DFT results

* Ga3AlAs4 in #160, +4.5% uniaxial strain along [1-100], other dimensions held: PET-OMat-S (machine-learned potential) total energy per atom referenced to zero strain 16.93 meV per atom, uniaxial stress (+ tensile, − compressive) 4.881 GPa
* Ba2SnTiO6 in #123, -2% biaxial strain in the (001) plane: DFT (PBE) total energy per atom referenced to zero strain 11.04 meV per atom, average of the two in-plane principal stresses (tension taken as positive) -6.385 GPa
* vacancy-ordered double perovskite Rb2SnBr6 in Fm-3m, +1% biaxial strain in the (110) plane: RPBE total energy per atom referenced to zero strain 0.287 meV per atom, average of the two in-plane principal stresses (tension taken as positive) 0.111 GPa
* ZrTi3N4 in #221, +1% uniaxial strain along [001]: MACE-MPA-0 (machine-learned potential) total energy per atom referenced to zero strain 1.374 meV per atom, uniaxial stress (+ tensile, − compressive) 4.142 GPa